Simulation summary

With a search for surface states (r²SCAN), we obtain for marcasite-type ruthenium diphosphide (Pnnm) (remark: may differ on a face or cut of like energy) a calculated part of the gap that surface states fill of 0.62 eV.
With r²SCAN+rVV10, we obtain for TbSeBr (Pmmn) a volume of 31 Å³ per atom.